Computed values

Crystal, Symmetry, Case, Method, Mean distance to the nearest neighbour [Å], Distance between the film's outermost nuclei [Å], Shortest distance between two atoms [Å]
CrNbO4, I-4m2, "(100) surface, 5.8 Å film", GGA-PBEsol, 1.886, 4.442, 1.812